Computed values

H-saturated 4H-SiC(000-1), neutral B atom on C's site, surface supercell of 0.98 nm² / RPBE//r²SCAN+rVV10 (remark: r2SCAN+rVV10 missed its lab check) / segregation energy from the fifth atomic layer to the top atomic layer (negative if favourable) -0.20 eV / segregation energy from the fifth atomic layer to the third atomic layer (negative if favourable) -0.02 eV / segregation energy from the fifth atomic layer to the top atomic layer, with that site's H gone to the gas as ½ H2 (negative if favourable) 0.80 eV
(0001)-oriented 4H-SiC with its surface capped by H atoms, neutral Ga atom on Si's site, simulation cell of area 0.98 nm² / RPBE//r²SCAN+rVV10 (remark: r2SCAN+rVV10 missed its lab check; a state is metallic, and so sensitive to the k-mesh) / segregation energy from the fifth atomic layer to the top atomic layer (negative if favourable) 0.06 eV / segregation energy from the fifth atomic layer to the third atomic layer (negative if favourable) 0.01 eV / segregation energy from the fifth atomic layer to the top atomic layer, with that site's H gone to the gas as ½ H2 (negative if favourable) -0.92 eV
H-covered 4H-SiC(11-20), neutral N atom on C's site, 1.07 nm² cell / rev-vdW-DF2//r²SCAN+rVV10 (remark: r2SCAN+rVV10 missed its lab check; may include the trapping of the dopant's carrier) / segregation energy from the fifth atomic layer to the top atomic layer (negative if favourable) 0.28 eV / segregation energy from the fifth atomic layer to the third atomic layer (negative if favourable) 0.04 eV / segregation energy from the fifth atomic layer to the fourth atomic layer (negative if favourable) 0.00 eV / segregation energy from the fifth atomic layer to the top atomic layer, with that site's H gone to the gas as ½ H2 (negative if favourable) -1.56 eV